[DD-r²SCAN] rutile SnO2, Vac(Sn) center, N↑ − N↓ equivalent to 0 μB at q = 0 and 1 μB at q = -1, higher-lying local minimum at q = 0 (remark: the same atoms are lower as another defect; a lower electronic state was found; such values missed their lab check): relaxation energy (charge 0, from the geometry of charge -1) = 1.80 eV
[HISS] ordered Hf0.5Zr0.5O2 (space group Pc), Vac(O)-Sc(Hf) associate, at an O site coordinated by 2 Hf and 2 Zr (mean distance 2.19 Å), magnetic moment 0 μB in charge state -1 and 1 μB in charge state -2 (remark: the pair isn't bound at some charges; from an extrapolated curve; such values missed their lab check): relaxation energy (charge -2, from the geometry of charge -1) = 0.78 eV, Huang Rhys factor (charge -2, from the geometry of charge -1) = 18
[HSE06] rutile TiO2, Cr(Ti) center, N↑ − N↓ equivalent to 1 μB at q = +1 and 2 μB at q = 0 (remark: depends on the cell's size; such values missed their lab check): relaxation energy (charge +1, from the geometry of charge 0) = 0.99 eV, Huang Rhys factor (charge +1, from the geometry of charge 0) = 32, effective phonon energy (charge +1, along the +1/0 configuration coordinate) = 25 meV, relaxation energy (charge 0, from the geometry of charge +1) = 1.10 eV, Huang Rhys factor (charge 0, from the geometry of charge +1) = 39, effective phonon energy (charge 0, along the +1/0 configuration coordinate) = 23 meV
[r²SCAN] polar orthorhombic HfO2 (space group Pca2_1), La(Hf) center, N↑ − N↓ equivalent to 2 μB at q = +1 and 1 μB at q = 0, higher-lying local minimum at q = 0 (remark: the same atoms are lower as another defect; from an extrapolated curve; such values missed their lab check): relaxation energy (charge +1, from the geometry of charge 0) = 0.64 eV, Huang Rhys factor (charge +1, from the geometry of charge 0) = 19
[HISS] alpha-Al2O3, C(O) center, N↑ − N↓ equivalent to 1 μB at q = -1 and 0 μB at q = -2, higher-lying local minimum at q = -2 (remark: such values missed their lab check): relaxation energy (charge -1, from the geometry of charge -2) = 1.40 eV, Huang Rhys factor (charge -1, from the geometry of charge -2) = 18, effective phonon energy (charge -1, along the -1/-2 configuration coordinate) = 70 meV, relaxation energy (charge -2, from the geometry of charge -1) = 1.37 eV, Huang Rhys factor (charge -2, from the geometry of charge -1) = 18, effective phonon energy (charge -2, along the -1/-2 configuration coordinate) = 69 meV
[HISS] zinc blende InP (space group F-43m), Na(In) center, N↑ − N↓ equivalent to 1 μB at q = -1 and 0 μB at q = -2 (remark: from an extrapolated curve; such values missed their lab check): relaxation energy (charge -1, from the geometry of charge -2) = 0.35 eV, Huang Rhys factor (charge -1, from the geometry of charge -2) = 23
[HSE06] C (space group Fd-3m), Au(C) center, N↑ − N↓ equivalent to 2 μB at q = +1 and 3 μB at q = 0 (remark: the spin is unsure; such values missed their lab check): relaxation energy (charge +1, from the geometry of charge 0) = 0.17 eV, Huang Rhys factor (charge +1, from the geometry of charge 0) = 5.1, effective phonon energy (charge +1, along the +1/0 configuration coordinate) = 34 meV, relaxation energy (charge 0, from the geometry of charge +1) = 0.16 eV, Huang Rhys factor (charge 0, from the geometry of charge +1) = 4.9, effective phonon energy (charge 0, along the +1/0 configuration coordinate) = 33 meV
[HISS] wurtzite AlN (space group P63mc), Re on Al's site, net spin 1 μB at charge -1 and 0 μB at charge -2, in a metastable form at charge -1 (remark: a lower electronic state was found; such values missed their lab check): relaxation energy (charge -1, from the geometry of charge -2) = 0.94 eV, Huang Rhys factor (charge -1, from the geometry of charge -2) = 32, effective phonon energy (charge -1, along the -1/-2 configuration coordinate) = 25 meV, relaxation energy (charge -2, from the geometry of charge -1) = 0.98 eV, Huang Rhys factor (charge -2, from the geometry of charge -1) = 32, effective phonon energy (charge -2, along the -1/-2 configuration coordinate) = 26 meV
[DD-r²SCAN] 4H-SiC, H(i)-Mg(Si) associate, Si k-site, spin moment 2 μB at q = +1, 1 μB at q = 0, not the ground-state structure at q = +1 but a metastable one (remark: such values missed their lab check): relaxation energy (charge +1, from the geometry of charge 0) = 0.28 eV, Huang Rhys factor (charge +1, from the geometry of charge 0) = 5.0, effective phonon energy (charge +1, along the +1/0 configuration coordinate) = 44 meV, relaxation energy (charge 0, from the geometry of charge +1) = 0.32 eV, Huang Rhys factor (charge 0, from the geometry of charge +1) = 5.4, effective phonon energy (charge 0, along the +1/0 configuration coordinate) = 50 meV
[HISS] c-Si, F(i)-Zn(Si) associate, N↑ − N↓ equivalent to 2 μB at q = +1 and 1 μB at q = 0 (remark: the spin is unsure; from an extrapolated curve; such values missed their lab check): relaxation energy (charge +1, from the geometry of charge 0) = 0.20 eV, Huang Rhys factor (charge +1, from the geometry of charge 0) = 14
[HSE06] rhombohedral LaAlO3 (space group R-3c), Mn on Al's site, net spin 3 μB at charge +1 and 4 μB at charge 0 (remark: such values missed their lab check): relaxation energy (charge +1, from the geometry of charge 0) = 1.33 eV, Huang Rhys factor (charge +1, from the geometry of charge 0) = 36, effective phonon energy (charge +1, along the +1/0 configuration coordinate) = 32 meV, relaxation energy (charge 0, from the geometry of charge +1) = 1.45 eV, Huang Rhys factor (charge 0, from the geometry of charge +1) = 40, effective phonon energy (charge 0, along the +1/0 configuration coordinate) = 32 meV
[DD-r²SCAN] beta-Si3N4, O(i)-O(i) associate, N↑ − N↓ equivalent to 0 μB at q = -2 and 1 μB at q = -3, higher-lying local minimum at q = -2 (remark: a lower electronic state was found; one charge is never the lowest (negative U); the pair isn't bound at some charges; such values missed their lab check): relaxation energy (charge -2, from the geometry of charge -3) = 2.64 eV, Huang Rhys factor (charge -2, from the geometry of charge -3) = 43, effective phonon energy (charge -2, along the -2/-3 configuration coordinate) = 59 meV, effective phonon energy (charge -3, along the -2/-3 configuration coordinate) = 42 meV
[HISS] BN (space group F-43m), Co(B) center, N↑ − N↓ equivalent to 1 μB at q = +1 and 2 μB at q = 0 (remark: such values missed their lab check): relaxation energy (charge +1, from the geometry of charge 0) = 0.52 eV, Huang Rhys factor (charge +1, from the geometry of charge 0) = 6.0, effective phonon energy (charge +1, along the +1/0 configuration coordinate) = 73 meV, relaxation energy (charge 0, from the geometry of charge +1) = 0.58 eV, Huang Rhys factor (charge 0, from the geometry of charge +1) = 6.4, effective phonon energy (charge 0, along the +1/0 configuration coordinate) = 79 meV
[HISS] monoclinic ZrO2 (space group P21/c), Se on O's site, on the O site with 3 Zr neighbours at a mean 2.09 Å, net spin 1 μB at charge +3 and 0 μB at charge +2 (remark: it has rearranged away from the named sites; one charge is never the lowest (negative U); such values missed their lab check): relaxation energy (charge +3, from the geometry of charge +2) = 1.05 eV, Huang Rhys factor (charge +3, from the geometry of charge +2) = 26, effective phonon energy (charge +3, along the +3/+2 configuration coordinate) = 33 meV, relaxation energy (charge +2, from the geometry of charge +3) = 1.14 eV, Huang Rhys factor (charge +2, from the geometry of charge +3) = 29, effective phonon energy (charge +2, along the +3/+2 configuration coordinate) = 33 meV
[HISS] hexagonal La2O3 (space group P-3m1), F on O's site, on the O site with 6 La neighbours at a mean 2.73 Å, net spin 0 μB at charge +1 and 1 μB at charge 0 (remark: such values missed their lab check): relaxation energy (charge +1, from the geometry of charge 0) = 1.08 eV, Huang Rhys factor (charge +1, from the geometry of charge 0) = 30, effective phonon energy (charge +1, along the +1/0 configuration coordinate) = 30 meV, effective phonon energy (charge 0, along the +1/0 configuration coordinate) = 28 meV
[r²SCAN] rutile GeO2 (space group P4_2/mnm), vanadium at the Ge position, N↑ − N↓ equivalent to 1 μB at q = 0 and 2 μB at q = -1 (remark: such values missed their lab check): relaxation energy (charge 0, from the geometry of charge -1) = 0.79 eV, Huang Rhys factor (charge 0, from the geometry of charge -1) = 9.7, effective phonon energy (charge 0, along the 0/-1 configuration coordinate) = 77 meV, relaxation energy (charge -1, from the geometry of charge 0) = 0.79 eV, Huang Rhys factor (charge -1, from the geometry of charge 0) = 9.6, effective phonon energy (charge -1, along the 0/-1 configuration coordinate) = 76 meV
[DD-r²SCAN] quartz (SiO2) (space group P3_221), F(i)-Al(Si) associate, N↑ − N↓ equivalent to 0 μB at q = 0 and 1 μB at q = -1 (remark: the same atoms are lower as another defect; a lower electronic state was found; such values missed their lab check): relaxation energy (charge 0, from the geometry of charge -1) = 4.04 eV, relaxation energy (charge -1, from the geometry of charge 0) = 5.48 eV
[DD-r²SCAN] ZB GaAs, Ta(Ga) center, N↑ − N↓ equivalent to 1 μB at q = +1 and 2 μB at q = 0 (remark: such values missed their lab check): relaxation energy (charge +1, from the geometry of charge 0) = 0.09 eV, Huang Rhys factor (charge +1, from the geometry of charge 0) = 4.3, effective phonon energy (charge +1, along the +1/0 configuration coordinate) = 20 meV, relaxation energy (charge 0, from the geometry of charge +1) = 0.09 eV, Huang Rhys factor (charge 0, from the geometry of charge +1) = 4.3, effective phonon energy (charge 0, along the +1/0 configuration coordinate) = 20 meV
[DD-r²SCAN] diamond-cubic Ge (space group Fd-3m), Sb(Ge)-P(Ge) associate, N↑ − N↓ equivalent to 0 μB at q = +2 and 1 μB at q = +1 (remark: one charge is never the lowest (negative U); the pair isn't bound at some charges; from an extrapolated curve; such values missed their lab check): relaxation energy (charge +1, from the geometry of charge +2) = 0.20 eV, Huang Rhys factor (charge +1, from the geometry of charge +2) = 14
[HISS] cubic BAs (space group F-43m), As on B's site, net spin 1 μB at charge +1 and 0 μB at charge 0 (remark: such values missed their lab check): relaxation energy (charge +1, from the geometry of charge 0) = 0.06 eV, Huang Rhys factor (charge +1, from the geometry of charge 0) = 1.9, effective phonon energy (charge +1, along the +1/0 configuration coordinate) = 33 meV, relaxation energy (charge 0, from the geometry of charge +1) = 0.06 eV, Huang Rhys factor (charge 0, from the geometry of charge +1) = 1.9, effective phonon energy (charge 0, along the +1/0 configuration coordinate) = 32 meV
[HISS] wurtzite GaN (space group P6_3mc), Ca(Ga)-Be(Ga) associate, N↑ − N↓ equivalent to 0 μB at q = 0 and 1 μB at q = -1 (remark: from an extrapolated curve; such values missed their lab check): relaxation energy (charge 0, from the geometry of charge -1) = 2.19 eV, relaxation energy (charge -1, from the geometry of charge 0) = 4.05 eV
[r²SCAN] β-Ga2O3 (space group C2/m), S on O's site next to a vacancy of O, on the O site with 3 Ga neighbours at a mean 1.91 Å and the O site with 4 Ga neighbours at a mean 2.01 Å, net spin 1 μB at charge +3 and 0 μB at charge +2 (remark: one charge is never the lowest (negative U); the same atoms are lower as another defect; the pair isn't bound at some charges; one charge would lose its carrier to a band; from an extrapolated curve; such values missed their lab check): relaxation energy (charge +3, from the geometry of charge +2) = 0.84 eV, Huang Rhys factor (charge +3, from the geometry of charge +2) = 23
[HSE06] sphalerite ZnSe, P(Se) center, N↑ − N↓ equivalent to 1 μB at q = 0 and 0 μB at q = -1 (remark: from an extrapolated curve; such values missed their lab check): relaxation energy (charge 0, from the geometry of charge -1) = 0.25 eV, Huang Rhys factor (charge 0, from the geometry of charge -1) = 15
[r²SCAN] HfSiO4 (space group I41/amd), Co on Hf's site, net spin 6 μB at charge +1 and 5 μB at charge 0 (remark: the same atoms are lower as another defect; the spin is unsure; one charge would lose its carrier to a band; depends on the cell's size; from an extrapolated curve; such values missed their lab check): relaxation energy (charge +1, from the geometry of charge 0) = 0.33 eV, Huang Rhys factor (charge +1, from the geometry of charge 0) = 4.0
[r²SCAN] zinc blende AlAs, Al(As) center, N↑ − N↓ equivalent to 3 μB at q = +1 and 2 μB at q = 0 (remark: such values missed their lab check): relaxation energy (charge +1, from the geometry of charge 0) = 0.26 eV, Huang Rhys factor (charge +1, from the geometry of charge 0) = 14, effective phonon energy (charge +1, along the +1/0 configuration coordinate) = 17 meV, relaxation energy (charge 0, from the geometry of charge +1) = 0.27 eV, Huang Rhys factor (charge 0, from the geometry of charge +1) = 15, effective phonon energy (charge 0, along the +1/0 configuration coordinate) = 17 meV
[r²SCAN] zinc blende GaP (space group F-43m), Os(Ga) center, N↑ − N↓ equivalent to 2 μB at q = -1 and 3 μB at q = -2 (remark: the spin is unsure; such values missed their lab check): relaxation energy (charge -1, from the geometry of charge -2) = 0.15 eV, Huang Rhys factor (charge -1, from the geometry of charge -2) = 7.2, effective phonon energy (charge -1, along the -1/-2 configuration coordinate) = 18 meV, relaxation energy (charge -2, from the geometry of charge -1) = 0.14 eV, Huang Rhys factor (charge -2, from the geometry of charge -1) = 6.9, effective phonon energy (charge -2, along the -1/-2 configuration coordinate) = 18 meV